Within HSE06, RbTlCdSe$_2$ in C2/m, monoclinic is found to have an electron band mass of 0.57 mₑ.
Within rev-vdW-DF2, Sn$_4$Se$_3$SC$_4$N$_4$F$_4$ in Pm, monoclinic is found to have an electron band mass of 0.77 mₑ.
Ag2WSe4 in I-42m was studied in rVV10 (remark: doubtful), where its electron band mass equals 0.62 mₑ.
Within HISS, Na$_2$CdSiSe$_4$ in I-42m, tetragonal is found to have an electron band mass of 0.22 mₑ.
Within PBEsol, LiBa4B3N6 in Im-3m is found to have an electron band mass of 0.37 mₑ.
Within r2SCAN, Cu$_2$ZnSiS$_3$Se in Cm, monoclinic is found to have an electron band mass of 0.21 mₑ.
CuNbO$_3$ in P2$_1$/c, monoclinic was studied in PBEsol, where its electron band mass equals 1.23 mₑ.
LaScLu$_2$S$_6$ in Pmn2$_1$, orthorhombic was studied in PBEsol (remark: doubtful), where its electron band mass equals 1.79 mₑ.
Within r2SCAN+D3(BJ), Nb$_3$VO$_{10}$ in Pm, monoclinic is found to have an electron band mass of 1.23 mₑ.
Within PBEsol+D3(BJ), Bi4STeSe4 in Cm is found to have an electron band mass of 0.17 mₑ.
Within rMS-RPBEl, Hf$_3$ZrO$_8$ in Pm, monoclinic is found to have an electron band mass of 0.96 mₑ.
CsClF$_6$ in R-3m, rhombohedral was studied in SG4 (remark: doubtful), where its electron band mass equals 2.49 mₑ.